First-principles data

Task: estimate the LDA result for a neutral aluminum-on-tantalum antisite defect (Al_Ta) in HfTaAl4 [F-43m, No. 216] (24-atom cell).
Answer: density of electronic states g(E) within roughly 0.4 eV on either side of the Fermi level 0.468 states/eV per atom

Q: What does HSE06 give for a neutral vacancy on the chlorine sublattice (V_Cl) in Cs2NaYCl6 [Fm-3m, No. 225] (30-atom cell, from the pure elements) (remark: doubtful: it includes the strain energy of another functional's geometry)?
A: The formation energy E_f is 4.56 eV.